Compound & System & Functional & Remark & Activation energy of the reverse reaction from the separately adsorbed products [eV] \\
\hline
the reaction C2H2* → CHC* + H* on Ru/Si-terminated CsCl-type RuSi(110) precovered with 14.4 Si per nm² & 0.97 nm² cell & RPBE//rev-vdW-DF2 & an adsorbed state may be short-lived; the surface itself rearranges; the barrier may be too high, as the path starts above the reactants' lowest state; the barrier may be too low, as DFT didn't follow the whole path & 1.09 \\